gaseous OsF2, name: osmium difluoride; ωB97X-D3(BJ); Os–F distance (center to ligand) 1.885 angstrom; angle subtended at Os by two F atoms 180 deg